Simulation summary

## (001) zinc metastannate surface (space group C2/m, no. 12), 5.9 Å film
r2SCAN meta-GGA results
ionisation energy: 7.85 eV

## chromium(III) chloride, two-dimensional crystal
PW91 results
ionisation energy: 6.83 eV

## ordered Ga₀.₈Al₀.₂P, (100)-oriented film, about 9 Å thick ({310} on the underlying cubic axes)
RPBE+D3+SOC results
ionisation energy: 4.56 eV

## (112̄0) Zn₄MnSe₅ surface (space group R3m, no. 160), 6.1 Å film
AM05 results
ionisation energy: 4.99 eV

## (112̄0) InZnScO₄ surface (space group R3m, no. 160), 5.1 Å film
r2SCAN meta-GGA results
ionisation energy: 5.59 eV

## (112̄0) rosiaite-type strontium metaantimonate surface, 5.4 Å film
r2SCAN meta-GGA results
ionisation energy: 6.92 eV

## RbKLa2Te4 (space group C2/m), (010) surface, 4.7 Å film
vdW-DF-cx results
ionisation energy: 4.82 eV

## Ga2S2Se (space group Imm2), (100) surface, 5.6 Å film
PBEsol+D3(BJ) results
ionisation energy: 5.94 eV

## GaAl2As3 (space group Imm2), (010) surface, 6.1 Å film
DFT (PBE) results
ionisation energy: 5.17 eV

## (112̄0) Hg₂CdS₃ surface (space group P3m1, no. 156), 6.2 Å film
DFT (PBE) results
ionisation energy: 5.59 eV

## boron nitride, C dopant on a N site in a sheet, 1 in 16
r2SCAN meta-GGA results
ionisation energy: 5.81 eV

## (100) ordered Sc₀.₇₅Ga₀.₂₅N surface (space group I4/mmm, no. 139), 6.7 Å film
DFT (PBE) results
ionisation energy: 3.86 eV